DFT results

1. Nb replacing Hf in the TiN(001) / a-HfO2 / TiN(001) stack, 2.1 Å from the outermost atomic plane of the electrode at interface 1, coordinated by 1 N and 5 O, 8.6×10¹³ cm⁻²: LAK (remark: one site in one model; not checked against measurements) formation energy at the electrode's Fermi level (against bcc Nb and hcp Hf) 2.35 eV